First-principles data

According to r2SCAN meta-GGA, the (110) face of tetrataenite (FeNi) (8.7 Å film) has a net magnetic moment of 1.80 μB per atom.
According to DFT (PBEsol), a (110)-oriented monoclinic Ca2Ti2MnO8 surface [No. 12] (10.4 Å film) has a net magnetic moment of 0.23 μB per atom.